formula & space group & system & functional & remark & result \\
\hline
CrB-type YGe & - & (100)-oriented surface, 4.2 Å film & r2SCAN+rVV10 & - & N(E) within ~0.2 eV of E$_{F}$ 0.537 states/eV per atom \\
Ca6PdBi2 & P-62m & - & optB88-vdW & - & N(E) within ~0.2 eV of E$_{F}$ 0.721 states/eV per atom \\
Co$_{2}$Hf$_{3}$Ge$_{4}$ & C2/m & (010)-oriented surface, 7.9 Å film & r²SCAN & - & N(E) within ~0.2 eV of E$_{F}$ 0.454 states/eV per atom; electron spin polarization in an energy window around E$_{F}$ -13.39 %; highest spin moment of any atom 1.400 Bohr magnetons \\
CaMg$_{4}$La$_{5}$ & P4/mmm & (110)-oriented surface, 11.1 Å film & r²SCAN & doubtful & N(E) within ~0.2 eV of E$_{F}$ 1.163 states/eV per atom \\
HfTaC2 & P4/nmm & (100) surface, 8.0 Å film & HSE12s & - & N(E) within ~0.2 eV of E$_{F}$ 0.234 states/eV per atom \\
CaYIr$_{2}$Ga & Imm2 & (100)-oriented surface, 10.1 Å film & BEEF-vdW & - & N(E) within ~0.2 eV of E$_{F}$ 0.482 states/eV per atom \\
Ta$_{3}$W$_{2}$Ru & P4/mmm & (101)-oriented surface, 12.1 Å film & HSE06 & - & N(E) within ~0.2 eV of E$_{F}$ 0.535 states/eV per atom \\
MgIr2Zn6 & R-3m & (11-20) surface, 10.9 Å film & PBEsol & - & N(E) within ~0.2 eV of E$_{F}$ 0.380 states/eV per atom \\
Fe7Si & I4/mmm & (100) surface, 7.9 Å film & HSE06 & - & N(E) within ~0.2 eV of E$_{F}$ 0.349 states/eV per atom; electron spin polarization in an energy window around E$_{F}$ -18.20 %; highest spin moment of any atom 3.068 Bohr magnetons \\
Ba$_{3}$Ga$_{2}$ & - & (110) thin film, about 12 Å thick, with Sr for the outermost Ba & PBEsol & - & N(E) within ~0.2 eV of E$_{F}$ 0.850 states/eV per atom \\
ZrAu$_{2}$Ga & Fm$\bar{3}$m & (110)-oriented surface, 4.6 Å film & GAM & - & N(E) within ~0.2 eV of E$_{F}$ 0.807 states/eV per atom \\
SrCaAuAl & Amm2 & - & r²SCAN & - & N(E) within ~0.2 eV of E$_{F}$ 0.793 states/eV per atom; ⟨v$_{F}$⟩ 4.413 10⁵ m/s \\
Ti5S4 & I4/m & (110) surface, 19.7 Å film & PBEsol & - & N(E) within ~0.2 eV of E$_{F}$ 0.693 states/eV per atom \\
ZrIr$_{6}$Al$_{5}$ & Cmmm & (010)-oriented surface, 18.8 Å film & r²SCAN & - & N(E) within ~0.2 eV of E$_{F}$ 0.414 states/eV per atom \\
ZrPtPdIn & F$\bar{4}$3m & (110)-oriented surface, 4.6 Å film & HSE06 & - & N(E) within ~0.2 eV of E$_{F}$ 0.608 states/eV per atom \\
PtAuAg$_{2}$ & C2/m & - & LDA & - & N(E) within ~0.2 eV of E$_{F}$ 0.386 states/eV per atom; ⟨v$_{F}$⟩ 7.926 10⁵ m/s \\
Zr$_{3}$Fe$_{2}$Cu & P4/mmm & (110)-oriented surface, 6.6 Å film & r²SCAN & - & N(E) within ~0.2 eV of E$_{F}$ 0.808 states/eV per atom \\
FeCo$_{4}$ & I4/m & (110)-oriented surface, 13.2 Å film & HSE06 & - & N(E) within ~0.2 eV of E$_{F}$ 0.269 states/eV per atom; electron spin polarization in an energy window around E$_{F}$ -9.09 %; highest spin moment of any atom 3.268 Bohr magnetons \\
La$_{3}$Fe$_{2}$N$_{3}$P$_{2}$ & I4/mmm & (100)-oriented surface, 3.8 Å film & HSE06 & - & N(E) within ~0.2 eV of E$_{F}$ 0.106 states/eV per atom; electron spin polarization in an energy window around E$_{F}$ -11.65 %; highest spin moment of any atom 2.881 Bohr magnetons \\
LaRhGe$_{2}$ & Cmcm & (001)-oriented surface, 6.5 Å film & r²SCAN & - & N(E) within ~0.2 eV of E$_{F}$ 0.510 states/eV per atom \\
SnPo & F$\bar{4}$3m & - & LDA & - & N(E) within ~0.2 eV of E$_{F}$ 0.393 states/eV per atom; ⟨v$_{F}$⟩ 5.249 10⁵ m/s \\
Pt4Ni3Ga & I4/mmm & (100) surface, 9.6 Å film & r²SCAN & - & N(E) within ~0.2 eV of E$_{F}$ 0.730 states/eV per atom; electron spin polarization in an energy window around E$_{F}$ -49.57 %; highest spin moment of any atom 1.076 Bohr magnetons \\
Ca2Pd6Sb & C2/m & (100) surface, 19.0 Å film & r2SCAN+rVV10 & - & N(E) within ~0.2 eV of E$_{F}$ 0.434 states/eV per atom \\
HfZrAg & I4mm & (100)-oriented surface, 8.0 Å film & PBEsol & - & N(E) within ~0.2 eV of E$_{F}$ 1.041 states/eV per atom \\